First-principles data

Formula & Case & Theory & Result \\
\hline
saddle-point configuration for an inward H hop at the Pt(111) surface & 14.8 H/nm² (7/cell), weakest-bound adatom, surface ↔ subsurface (≤ 2.15 Å deep), most stable site of each, rest on the surface & rev-vdW-DF2 & frozen-host vibration frequency of the hydrogen atom for the softer of its two modes transverse to the path 1229 1/cm; larger of the two hydrogen normal-mode frequencies transverse to the reaction path with the host immobilized 1340 1/cm \\
H absorbed interstitially just beneath the RhAl(110) surface with Al/Rh termination & weakest-bound of 8 H_ads per cell (10.6 nm⁻²) taken to its lowest-energy H_sub site ≤ 2.15 Å deep, the rest remaining H_ads & rev-vdW-DF2 & H vib. freq. (fixed host, min. of 3 modes) 929 1/cm; H local vibrational mode (LVM) frequency, middle of three, host frozen 964 1/cm; frequency ν of the stiffest of the three localized H modes with the host held fixed 1505 1/cm \\
the transition state for diffusion of H into the Si-terminated CoSi2(111) surface & 2.0 H atoms/nm², between its most stable site on the surface and that up to 2.58 Å deep & rev-vdW-DF2 & frozen-host vibration frequency of the hydrogen atom for the softer of its two modes transverse to the path 1063 1/cm; larger of the two hydrogen normal-mode frequencies transverse to the reaction path with the host immobilized 1551 1/cm \\
atomic H on the stepped Ir(211) surface & 1.4 H atoms/nm², most stable site & rev-vdW-DF2 & H vib. freq. (fixed host, min. of 3 modes) 414 1/cm; H local vibrational mode (LVM) frequency, middle of three, host frozen 921 1/cm; frequency ν of the stiffest of the three localized H modes with the host held fixed 1369 1/cm \\
subsurface interstitial H under the Rh(111) surface & the most weakly bound atom of an adsorbed layer of 10.6 H atoms/nm² (6 per cell), with the others left on the surface, most stable site up to 2.15 Å deep & rev-vdW-DF2 & H vib. freq. (fixed host, min. of 3 modes) 672 1/cm; H local vibrational mode (LVM) frequency, middle of three, host frozen 765 1/cm; frequency ν of the stiffest of the three localized H modes with the host held fixed 801 1/cm \\
saddle-point configuration for an inward H hop at the Cu(111) surface & the most weakly bound atom of an adsorbed layer of 9.9 H atoms/nm² (5 per cell), with the others left on the surface, between its most stable site up to 2.15 Å deep and that 2.15 to 4.3 Å deep & rev-vdW-DF2 & frozen-host vibration frequency of the hydrogen atom for the softer of its two modes transverse to the path 1462 1/cm; larger of the two hydrogen normal-mode frequencies transverse to the reaction path with the host immobilized 1512 1/cm \\
transition state for H penetration into the Al-terminated RuAl(100) surface & 1.4 H/nm², most stable surface site ↔ most stable subsurface site within the top 2.15 Å & rev-vdW-DF2 & frozen-host vibration frequency of the hydrogen atom for the softer of its two modes transverse to the path 883 1/cm; larger of the two hydrogen normal-mode frequencies transverse to the reaction path with the host immobilized 2437 1/cm \\
saddle-point configuration for an inward H hop at the Ru(0001) surface & 1.7 × 10¹⁴ H atoms/cm², between the preferred subsurface site in the top 2.15 Å and the preferred site 2.15–4.3 Å deep & rev-vdW-DF2 & frozen-host vibration frequency of the hydrogen atom for the softer of its two modes transverse to the path 1784 1/cm; larger of the two hydrogen normal-mode frequencies transverse to the reaction path with the host immobilized 1789 1/cm \\